Computed values

InGaZnO4 [P2/m], vacancy of In next to a vacancy of O, with its cations ordered, on the In site with 6 O neighbours at a mean 2.19 Å and the O site with 3 In + 1 Zn neighbours at a mean 2.12 Å, net spin 1 μB at charge +2 and 2 μB at charge +1, in a metastable form at charge +2 by HSE06 (remark: may be a broken-symmetry spin state; one charge is never the lowest (negative U); one charge would lose its carrier to a band; other motions may carry the capture; from an extrapolated curve; such barriers missed their lab check, and real ones can be far lower) -> Marcus barrier for electron capture in charge state +2 1.42 eV
monoclinic HfO$_2$ [P2$_1$/c], boron in an interstitial position (B$_{i}$), N↑ − N↓ equivalent to 0 μB at q = +3 and 1 μB at q = +2, higher-lying local minimum at q = +3 by HISS (remark: one charge is never the lowest (negative U); the host also self-traps holes; from an extrapolated curve; such barriers missed their lab check, and real ones can be far lower) -> Marcus-theory energy barrier to hole capture, initial charge +2 0.89 eV
4H-SiC, tantalum in an interstitial position (Ta$_{i}$), net magnetization 0 μB (q = +3), 1 μB (q = +2) by HISS (remark: such barriers missed their lab check, and real ones can be far lower) -> Marcus barrier for electron capture in charge state +3 1.68 eV, classical hole-capture energy barrier from the crossing of the configuration-coordinate curves, initial charge +2 0.67 eV, Marcus-theory energy barrier to hole capture, initial charge +2 0.43 eV
alpha-Al$_2$O$_3$ [R$\bar{3}$c], sulfur dopant on an oxygen site (SO), N↑ − N↓ equivalent to 1 μB at q = +3 and 0 μB at q = +2, higher-lying local minimum at q = +2 by HISS (remark: it has rearranged away from the named sites; one charge is never the lowest (negative U); one vibration describes it poorly; the carrier changes its orbital on the way; such barriers missed their lab check, and real ones can be far lower) -> Marcus barrier for electron capture in charge state +3 2.11 eV, Marcus-theory energy barrier to hole capture, initial charge +2 0.00 eV
wurtzite AlN, mercury dopant on an aluminum site (HgAl), net magnetization 1 μB (q = 0), 0 μB (q = -1) by r2SCAN (remark: such barriers missed their lab check, and real ones can be far lower) -> Marcus-theory energy barrier to hole capture, initial charge -1 0.06 eV
diamond-cubic Ge [Fd$\bar{3}$m], substitutional silver dopant (AgGe), net magnetization 1 μB (q = 0), 2 μB (q = -1) by HISS (remark: the spin is unsure; such barriers missed their lab check, and real ones can be far lower) -> Marcus barrier for electron capture in charge state 0 1.35 eV, Marcus-theory energy barrier to hole capture, initial charge -1 0.21 eV
alpha-quartz SiO$_2$ [P3$_2$21], iron dopant on a silicon site (FeSi), N↑ − N↓ equivalent to 4 μB at q = 0 and 5 μB at q = -1, higher-lying local minimum at q = -1 by DD-r2SCAN (remark: the carrier changes its orbital on the way; such barriers missed their lab check, and real ones can be far lower) -> Marcus-theory energy barrier to hole capture, initial charge -1 0.63 eV
zinc-blende SiGe, hydrogen in an interstitial position (H$_{i}$), ordered compound, not a random alloy, M$_{tot}$(q = +1) = 0 μB, M$_{tot}$(q = 0) = 1 μB, q = 0 in a local, not global, energy minimum by HSE06 (remark: one charge is never the lowest (negative U); such barriers missed their lab check, and real ones can be far lower) -> Marcus barrier for electron capture in charge state +1 0.13 eV, classical hole-capture energy barrier from the crossing of the configuration-coordinate curves, initial charge 0 1.25 eV, Marcus-theory energy barrier to hole capture, initial charge 0 2.25 eV
c-Si, oxygen–vacancy complex (O$_{i}$–V$_{Si}$), net magnetization 1 μB (q = +1), 0 μB (q = 0) by HSE06 (remark: a lower electronic state was found; one vibration describes it poorly; from an extrapolated curve; such barriers missed their lab check, and real ones can be far lower) -> Marcus-theory energy barrier to hole capture, initial charge 0 0.09 eV
beta-Ga2O3 [C2/m], As on O's site, on the O site with 3 Ga neighbours at a mean 1.91 Å, net spin 0 μB at charge +1 and 1 μB at charge 0, in a metastable form at charge +1 by DD-r2SCAN (remark: a lower electronic state was found; one charge is never the lowest (negative U); one vibration describes it poorly; other motions may carry the capture; the host also self-traps holes; from an extrapolated curve; such barriers missed their lab check, and real ones can be far lower) -> Marcus-theory energy barrier to hole capture, initial charge 0 0.21 eV
β-Si3N4 [P63/m], Nb on Si's site, net spin 1 μB at charge 0 and 2 μB at charge -1 by r2SCAN (remark: such barriers missed their lab check, and real ones can be far lower) -> Marcus barrier for electron capture in charge state 0 0.24 eV, Marcus-theory energy barrier to hole capture, initial charge -1 2.06 eV
hexagonal La2O3 [P-3m1], Mn on La's site, net spin 3 μB at charge +1 and 4 μB at charge 0, in a metastable form at charge 0 by HSE06 (remark: one charge is never the lowest (negative U); the host also self-traps holes; such barriers missed their lab check, and real ones can be far lower) -> Marcus-theory energy barrier to hole capture, initial charge 0 0.00 eV
monoclinic ZrO$_2$, rhodium dopant on a zirconium site (RhZr), N↑ − N↓ equivalent to 1 μB at q = -4 and 0 μB at q = -5, higher-lying local minimum at q = -4 by HISS (remark: one charge is never the lowest (negative U); it has rearranged away from the named sites; a lower electronic state was found; one vibration describes it poorly; the host also self-traps holes; such barriers missed their lab check, and real ones can be far lower) -> Marcus-theory energy barrier to hole capture, initial charge -5 2.38 eV
HfZrO$_4$ [Pc], gallium dopant on a hafnium site (GaHf), net magnetization 1 μB (q = 0), 0 μB (q = -1) by HSE06 (remark: the same atoms are lower as another defect; from an extrapolated curve; such barriers missed their lab check, and real ones can be far lower) -> Marcus barrier for electron capture in charge state 0 2.34 eV
zinc-blende InP [F-43m], Ir on In's site, net spin 0 μB at charge +2 and 1 μB at charge +1 by HISS (remark: such barriers missed their lab check, and real ones can be far lower) -> Marcus barrier for electron capture in charge state +2 1.58 eV, classical hole-capture energy barrier from the crossing of the configuration-coordinate curves, initial charge +1 0.03 eV, Marcus-theory energy barrier to hole capture, initial charge +1 0.02 eV
wurtzite GaN [P63mc], Os on Ga's site, net spin 2 μB at charge +3 and 1 μB at charge +2 by r2SCAN (remark: such barriers missed their lab check, and real ones can be far lower) -> Marcus barrier for electron capture in charge state +3 1.76 eV, classical hole-capture energy barrier from the crossing of the configuration-coordinate curves, initial charge +2 0.09 eV, Marcus-theory energy barrier to hole capture, initial charge +2 0.09 eV